Calculated properties

ScInN2 [P2/m, monoclinic] / DFT-r2SCAN / enthalpy of formation -0.94 eV/atom
BaLaNbO5 [P3, trigonal] / DFT-r2SCAN / enthalpy of formation -3.29 eV/atom
MgSc2GaZrN5 [P3m1, trigonal] / DFT-r2SCAN / enthalpy of formation -1.58 eV/atom
AgBBr4 [I-4] / DFT-r2SCAN / enthalpy of formation -0.52 eV/atom
In2Al3N5 [C2, monoclinic] / DFT-r2SCAN / enthalpy of formation -0.97 eV/atom
Zn3NiTe5 [Pm, monoclinic] / r2SCAN+rVV10 / enthalpy of formation -0.39 eV/atom
Gd6WO12 [R-3] / DFT-r2SCAN / enthalpy of formation -3.52 eV/atom [experiment: Gd6WO12 (phase not stated): formation enthalpy = -6410.3 kJ/mol (298 K)]
FeCoSi2 [P21] / DFT-r2SCAN / enthalpy of formation -0.40 eV/atom
Mn2InTiTe5 [P4/mmm, tetragonal] / r2SCAN+rVV10 / enthalpy of formation -0.30 eV/atom
Nb2Rh2B3 [Cmc2_1, orthorhombic] / DFT-r2SCAN / enthalpy of formation -0.62 eV/atom
YV4S8 [P6_3/mmc, hexagonal] / DFT-r2SCAN / enthalpy of formation -1.35 eV/atom
HfMo2O5 [P-1, triclinic] / DFT-r2SCAN / enthalpy of formation -2.56 eV/atom
AsTeO4Br [P-1, triclinic] / r2SCAN+rVV10 / enthalpy of formation -1.05 eV/atom
FeAlCr2O6 [R3, rhombohedral] / r2SCAN+U / enthalpy of formation -2.44 eV/atom
SrAu4S3 [P2/m, monoclinic] / DFT-r2SCAN / enthalpy of formation -0.67 eV/atom
Ta3Mo3C [P4/nmm, tetragonal] / DFT-r2SCAN / enthalpy of formation -0.34 eV/atom
AlSnTaO6 [P42nm] / r2SCAN+rVV10 / enthalpy of formation -2.79 eV/atom
AlB3C3 [R-3c, rhombohedral] / DFT-r2SCAN / enthalpy of formation -0.03 eV/atom
Ni9S8 [Fm-3m] / DFT-r2SCAN / enthalpy of formation -0.44 eV/atom
FeO(O2) [Imma, orthorhombic] / DFT-HSE06 / enthalpy of formation -0.59 eV/atom
α-SrCr2O4 / DFT-r2SCAN / enthalpy of formation -2.68 eV/atom
NdTcAsO [P4/nmm, tetragonal] / DFT-r2SCAN / enthalpy of formation -1.91 eV/atom
NbVF6 [P2/c, monoclinic] / r2SCAN+U / enthalpy of formation -3.15 eV/atom
La2WO5(O2) [Pbca, orthorhombic] / r2SCAN+rVV10 / enthalpy of formation -2.97 eV/atom